First-principles data

At the DFT (r2SCAN) level, Zr2PtGa2 (P4/mbm) shows a reflectivity at 450 nm of 51 %, a reflectivity at 550 nm of 49 %, a reflectivity at 633 nm of 48 % and a reflectivity at 650 nm of 49 %.
At the DFT (r2SCAN) level, YRh8P2 (C2/m, No. 12) shows a reflectivity at 450 nm of 61 %, a reflectivity at 550 nm of 67 %, a reflectivity at 633 nm of 67 % and a reflectivity at 650 nm of 67 %.
According to DFT (r2SCAN), Pd2Zn2In (P4/mbm, No. 127) has a reflectivity at 450 nm of 57 %, a reflectivity at 550 nm of 61 %, a reflectivity at 633 nm of 64 % and a reflectivity at 650 nm of 63 %.
At the DFT (r2SCAN) level, Fe6GeSi (P4/mmm) shows a reflectivity at 450 nm of 52 %, a reflectivity at 550 nm of 62 %, a reflectivity at 633 nm of 63 % and a reflectivity at 650 nm of 62 %.
According to DFT (r2SCAN), Ag2Zn3Al7 (P2/m, No. 10) has a reflectivity at 450 nm of 84 %, a reflectivity at 550 nm of 84 %, a reflectivity at 633 nm of 83 % and a reflectivity at 650 nm of 83 %.
At the DFT (r2SCAN) level, Hf2BC (Cmcm, No. 63) shows a reflectivity at 450 nm of 41 %, a reflectivity at 550 nm of 45 %, a reflectivity at 633 nm of 44 % and a reflectivity at 650 nm of 44 %.
According to DFT (r2SCAN), Sc2InAl (I4/mmm) has a reflectivity at 450 nm of 48 %, a reflectivity at 550 nm of 47 %, a reflectivity at 633 nm of 50 % and a reflectivity at 650 nm of 50 %.
At the DFT (r2SCAN) level, Ca2RhPt4Ge3 (P-4m2, No. 115) shows a reflectivity at 450 nm of 45 %, a reflectivity at 550 nm of 54 %, a reflectivity at 633 nm of 61 % and a reflectivity at 650 nm of 61 %.